DFT results

Sb(0001)/monolayer GeSe
functional: r²SCAN+rVV10
unrelaxed work of adhesion: 0.344 J/m^2
interfacial separation d_int: 3.25 angstrom
contact work function: 4.25 eV
vacuum level shift on adding the 2D layer: 0.0842 eV

RuAl(110)/monolayer SnO
functional: r²SCAN+rVV10
remark: the sheet didn't stay whole
unrelaxed work of adhesion: 2.13 J/m^2
interfacial separation d_int: 2.40 angstrom
contact work function: 4.85 eV
vacuum level shift on adding the 2D layer: -0.670 eV

NiTe2/monolayer α-In2Se3 (octahedral In down)
functional: r²SCAN+rVV10
unrelaxed work of adhesion: 0.303 J/m^2
interfacial separation d_int: 3.32 angstrom
contact work function: 4.64 eV
vacuum level shift on adding the 2D layer: -0.771 eV

monolayer α-In2Se3 (tetrahedral In down) on Ir(100)
functional: r²SCAN+rVV10
remark: the sheet didn't stay whole
unrelaxed work of adhesion: 2.54 J/m^2
interfacial separation d_int: 2.11 angstrom
contact work function: 5.74 eV
vacuum level shift on adding the 2D layer: -0.413 eV